DFT results

formula  space group  theory  result  measured
C40 NbSi2  P6_222  r²SCAN  density 5.67 g/cm³; cohesive energy 5.79 eV/atom; states at Fermi level 0.34 per eV per atom  density = 5.45 g/cm³ (pycnometric, pycnometry)
ZrCu2Zn3  P6/mmm  r²SCAN+rVV10  density 8.00 g/cm³; energy above competing phases 3 meV/atom; cohesive energy 3.46 eV/atom; states at Fermi level 0.30 per eV per atom  -
Sc12Co5Al  Immm  PBEsol  density 4.31 g/cm³; energy above competing phases -5 meV/atom; states at Fermi level 0.80 per eV per atom  -
TmPdAl  Pnma  r²SCAN  density 8.77 g/cm³; energy above competing phases -51 meV/atom; states at Fermi level 0.39 per eV per atom  -
Hf2ZrN4  Pnma  r²SCAN+rVV10  density 9.85 g/cm³; energy above competing phases -4 meV/atom; cohesive energy 7.44 eV/atom  -
Gd2S3-type Sc2O3  -  r²SCAN  density 4.43 g/cm³; cohesive energy 7.01 eV/atom  Sc2O3 (Ia-3): cohesive energy = 7.07 eV per atom (heats of formation); Sc2O3 (cubic, Ia-3): density = 3.864 g/cm³ (298 K)
MnPd15Au4  P4/mmm  r²SCAN  density 13.14 g/cm³; energy above competing phases -1 meV/atom; cohesive energy 4.05 eV/atom; states at Fermi level 0.93 per eV per atom  -
Zr6Co16Zn7  Fm-3m  r²SCAN  density 8.17 g/cm³; energy above competing phases 83 meV/atom; cohesive energy 4.28 eV/atom; states at Fermi level 0.69 per eV per atom  -
W3B2  I4_1/amd  r²SCAN  density 16.59 g/cm³; energy above competing phases 28 meV/atom; cohesive energy 7.54 eV/atom; states at Fermi level 0.46 per eV per atom  -
Ga2AlN3  Cmc21  r²SCAN+D4  density 5.26 g/cm³; energy above competing phases 1 meV/atom  -
SrSn3Se4  Pm-3m  r²SCAN+rVV10  density 5.68 g/cm³; energy above competing phases 38 meV/atom; cohesive energy 3.81 eV/atom; states at Fermi level 0.01 per eV per atom  -
Ti3ZnB4  P-6m2  r²SCAN  density 4.91 g/cm³; energy above competing phases 66 meV/atom; cohesive energy 5.88 eV/atom; states at Fermi level 0.29 per eV per atom  -
Cu2GeTe3  Imm2  r²SCAN+rVV10  density 6.11 g/cm³; energy above competing phases 15 meV/atom; cohesive energy 3.40 eV/atom; states at Fermi level 0.15 per eV per atom  Cu2GeTe3 (tetragonal ZnS-type): density = 6.168 g/cm³ (X-ray)
NaSH  P2_1/m  r²SCAN  density 1.83 g/cm³; energy above competing phases -90 meV/atom; cohesive energy 2.93 eV/atom  NaSH (R-3m): density = 1.79 g/cm³ (given as specific gravity)
AgMg2InS4  Cm  r²SCAN+rVV10  density 3.56 g/cm³; energy above competing phases 51 meV/atom; cohesive energy 3.79 eV/atom  -
B2 MgPd  -  r²SCAN  density 6.91 g/cm³; energy above competing phases -78 meV/atom; cohesive energy 3.62 eV/atom; states at Fermi level 0.399 per eV per atom  -